Calculated properties

Compound; Symmetry; System; Functional; Remark; Result; observed
RbSeO2F; P2_1/m; +1.6% biaxial strain in the (001) plane; MACE-MPA-0 (machine-learned potential); -; V/N 23.3 Å^3/atom; -
FeBi2O6; Pnnm; -; hybrid DFT (HSE06); -; largest atomic spin magnetic moment 2.917 μ_B; -
holmium thallium selenide HoTlSe2; R-3m; -; hybrid DFT (HSE06); -; largest atomic spin magnetic moment 4.006 μ_B; -
tungsten cobalt iridium silicide W2CoIrSi2; R-3m; on the lattice of W2CoNiSi2; DFT (PBEsol); -; density of states N(E) averaged over approximately EF ± 0.2 eV 0.545 states/eV per atom; -
Cd2InSbO6; R3; on the lattice of Mg2InSbO6; RS-DDH; -; computed minimum direct energy gap 3.762 eV; -
C5H5NO3S; P2_1/c; at 6 GPa; r2SCAN+rVV10; doubtful; direction-averaged hole mass mh (harmonic mean) 4.169 m₀; -
RhSn2; Fm-3m; -; HSE12s; -; "single-crystal elastic constant C44 33.01 GPa; Poisson's ratio (Hill) 0.365; isotropic aggregate VP 4.299 km s⁻¹; transverse acoustic velocity vT in polycrystalline form 1.984 km s⁻¹; Debye temperature ΘD from the average sound velocity 241.5 K"; -
rubidium gold tin germanide Rb2Au6SnGe; R3m; -; DFT (r2SCAN); -; "length of lattice vector a 7.024 Å; c-axis length 18.46 Å; crystal density 9.751 g cm⁻³; mean nearest-neighbour (NN) spacing 2.764 Å"; -
IrCo2RuSi4; Pmmm; at 5 GPa; optB88-vdW; -; density of states N(E) averaged over approximately EF ± 0.2 eV 0.446 states/eV per atom; -
La2Pt8NiPd intermetallic; P6_3/mmc; -; SCAN+rVV10; doubtful: it includes the strain energy of another functional's geometry; heat of formation -0.83 eV per atom; -
silver cadmium aluminum telluride AgCdAlTe3; Cm; -; MS2; doubtful; direction-averaged hole mass mh (harmonic mean) 0.636 m₀; -
NbAg2; Immm; on the lattice of NbPt2; hybrid DFT (HSE06); -; "density of states N(E) averaged over approximately EF ± 0.2 eV 0.430 states/eV per atom; Fermi-surface average of vF 4.845 10⁵ m/s; GH 63.11 GPa; aggregate Young's modulus Y (VRH) 173.0 GPa; Poisson's ratio (Hill) 0.371; isotropic aggregate VP 5.301 km s⁻¹"; -
Sr4Mg4SnPb3 intermetallic; Pm; on the lattice of Sr4Mg4Ga3Sn; DFT (r2SCAN); -; density of states N(E) averaged over approximately EF ± 0.4 eV 0.115 states/eV per atom; -
CrRh3 intermetallic; Pm-3m; +3.6% uniaxial strain along [111], other dimensions held; LAK; -; "density of states N(E) averaged over approximately EF ± 0.2 eV 1.045 states/eV per atom; Fermi-surface average of vF 4.778 10⁵ m/s; DOS spin polarization near EF 22.79 %; largest atomic spin magnetic moment 3.134 μ_B"; -
Be2SnGeSb4; I-4; -; DFT (r2SCAN); -; "crystal density 5.379 g cm⁻³; mean nearest-neighbour (NN) spacing 2.527 Å; length of lattice vector a 5.982 Å; c-axis length 12.02 Å; mean distance d_avg of the 4 nearest atoms from the Sb site 2.603 Å"; -
tin titanium sulfide Sn2TiS6; P-31m; -; r2SCAN+rVV10; -; electron band mass 0.54 m₀; -
indium gallium aluminum phosphide In2Ga4AlP7; R3m; at 3 GPa; DFT (PBEsol); -; V/N 20.8 Å^3/atom; -
MgRuIn; Amm2; -; DFT (LDA); -; density of states N(E) averaged over approximately EF ± 0.2 eV 0.436 states/eV per atom; -
Ca3PdGa3Sn2; P-62m; -; DFT (PBEsol); -; computed energy gap 0.00 eV; -
B2Al5As4P3; R3m; -; DFT (r2SCAN); -; direction-averaged hole mass mh (harmonic mean) 0.353 m₀; -
calcium tin fluoride Ca3SnF2; Cmcm; -; hybrid DFT (HSE06); -; computed energy gap 1.47 eV; -
silver copper iodide AgCu2I4; P-42m; +1% biaxial strain in the (110) plane; DFT (r2SCAN); -; out-of-plane strain ε⊥ for the (110) orientation -0.959 %; -
ruthenium silicide Ru11Si5; Pm-3m; on the lattice of Fe11Si5; MACE-MPA-0 (machine-learned potential); -; bulk modulus B 567 GPa; -
zirconium zinc phosphide Zr3ZnP; Cmcm; -; PET-MAD-S 1.6 (machine-learned potential); doubtful: it relaxed to a cell whose proportions differ from the given one's by over 8%; frequency of the lowest Γ-point optical mode (negative values denote imaginary frequencies) 75.67 cm-1; -
WPt4Cu3; I4/mmm; -; DFT (PBEsol); -; frequency of the lowest Γ-point optical mode (negative values denote imaginary frequencies) 74.41 cm-1; -
β-KrF2; P42/mnm; at 2 GPa; rev-vdW-DF2; -; electron band mass 0.93 m₀; -
MnPt3Ni4 intermetallic; P4/mmm; +1% biaxial strain in the (001) plane, other dimensions held; HSE12s; not the ground state; computed energy gap 0.00 eV; -
Co2Cu3Pt3 intermetallic; Pm; -; rVV10; doubtful: it includes the strain energy of another functional's geometry; heat of formation 0.03 eV per atom; -
Rh7Ag intermetallic; Fm-3m; -; vdW-DF3-opt2; -; V/N 14.2 Å^3/atom; -
chalcopyrite CdSnP2; -; +1% biaxial strain in the (100) plane; PET-OMat-S (machine-learned potential); -; V/N 26.5 Å^3/atom; -
NiAg2In3 intermetallic; P3m1; -; SevenNet-l3i5 (machine-learned potential); -; heat of formation 0.12 eV per atom; -
monoclinic BiMnO3; C2/c; spins ferromagnetic; hybrid DFT (HSE06); -; net magnetization 0.80 μ_B/atom; BiMnO3 (monoclinic perovskite, C2/c): saturation moment per atom 0.72 μB